Calculations on a single Sb adatom on bare Ge(100), with buckled dimers (p(2×2)) (unreacted with the surface) with GGA-PBEsol (remark: the same calculation in r2SCAN+rVV10 missed its lab check; may include a change of the surface itself; the intact adatom is only metastable) yield a binding energy against the free atom (positive if bound) of 2.85 eV.
Calculations on a single In adatom on TiN(111), with a full layer of NH in the places of the next N (unreacted with the surface) with GGA-PBEsol (remark: the same calculation in r2SCAN+rVV10 missed its lab check; an idealized termination) yield a binding energy against the free atom (positive if bound) of 2.10 eV.
Calculations on a single Bi adatom on hydroxylated α-Al2O3(0001), with 15.3 bridging OH per nm² (unreacted with the surface) with rev-vdW-DF2 (remark: the same calculation in r2SCAN+rVV10 missed its lab check) yield a binding energy against the free atom (positive if bound) of 0.52 eV.
Calculations on a lone Pd adatom on an octahedrally coordinated (1T) SnS2 monolayer (unreacted adsorbed state) with r²SCAN+rVV10 (remark: this method missed its lab check) yield a binding energy against the free atom (positive if bound) of 3.59 eV.
With r²SCAN+rVV10, we obtain for one Sn adatom on H-terminated Ru(0001) with H in every fcc hollow (unreacted adsorbed state) (remark: this method missed its lab check; includes the adatoms' reaction with the surface's H) a binding energy against the free atom (positive if bound) of 3.59 eV.